Calculated properties

When rhombohedral CuCrS<sub>2</sub> (copper chromium disulfide) [R3m, #160] (+1% (0001) biaxial strain) is calculated with PET-OMat-S (machine-learned potential), the lowest zone-center optical phonon frequency (negative if imaginary) is 78.83 1/cm.